First-principles data

tetragonal Sc3Ru2Cu [P4/mmm], in the Ti3Ru2Cu lattice / r²SCAN / ρ0 × λ (∥ c): 9.152 10⁻¹⁶ Ω m²
tetragonal BaCu2BP [I4mm] / GGA-PBEsol / ρ0 × λ (∥ c): 33.49 10⁻¹⁶ Ω m²
rhombohedral Ca2CuAl3 [R-3m] / r²SCAN / ρ0 × λ (∥ c): 16.10 10⁻¹⁶ Ω m²
Ta2Mo3Ni [R-3m], on the lattice of Ta2V3Ni / r²SCAN / ρ0 × λ (∥ c): 9.536 10⁻¹⁶ Ω m²
trigonal CaSc2Te3 [P-3m1] / r²SCAN / ρ0 × λ (∥ c): 156.3 10⁻¹⁶ Ω m²
hexagonal vanadium diboride / GGA-PBEsol / ρ0 × λ (∥ c): 6.314 10⁻¹⁶ Ω m²
CdLa3Y2 [P4/mmm] / GGA-PBEsol / ρ0 × λ (∥ c): 29.60 10⁻¹⁶ Ω m²
hexagonal ordered Ba0.5Sr0.5 [P63/mmc] / r²SCAN / ρ0 × λ (∥ c): 40.91 10⁻¹⁶ Ω m²
hexagonal ordered Zr2In0.5Al0.5 [P-6m2] / r²SCAN / ρ0 × λ (∥ c): 8.436 10⁻¹⁶ Ω m²
trigonal Pt2In2Sn [P-3m1] / GGA-PBEsol / ρ0 × λ (∥ c): 41.72 10⁻¹⁶ Ω m²
tetragonal CaAlSi [P4/nmm] / r²SCAN / ρ0 × λ (∥ c): 21.33 10⁻¹⁶ Ω m²
SrMgGa4 [P-6m2] / r²SCAN / ρ0 × λ (∥ c): 28.10 10⁻¹⁶ Ω m²